Calculated properties

* BaZn2O3 (No. 71): r²SCAN compression modulus 128 GPa
* HfNi4As2 (No. 136): r²SCAN compression modulus 191 GPa
* Cd2ZnSe3 (No. 9): r2SCAN+rVV10 compression modulus 58 GPa
* Sc2Ni3 (No. 64): r²SCAN compression modulus 130 GPa
* Y2HfN2 (No. 166): GGA-PBEsol compression modulus 123 GPa
* V7(PO4)6 (No. 2): r²SCAN compression modulus 117 GPa
* Hf3Zr (P63/mmc): r²SCAN compression modulus 107 GPa
* double perovskite Ca2FeWO6 (No. 14): r2SCAN+U compression modulus 151 GPa